| formula | space group | system | method | remark | result |
|---|---|---|---|---|---|
| the reaction SiFI* → SiF* + I* on Si-terminated IrSi(011) (axes b < a < c) | - | - | RPBE//rev-vdW-DF2 | not checked against measurements | ΔEr (each adsorbed species calculated separately) -0.07 eV |
| alpha-quartz SiO2 | P3221 | gold on the silicon site, total magnetic moment 2 μB for q = +1 and 1 μB for q = 0 | DFT-HSE06 | - | mass-weighted atomic displacement between the relaxed +1 and 0 charge states 3.76 amu^½ Å; peak atomic displacement for the +1/0 charge-state pair 0.46 angstrom |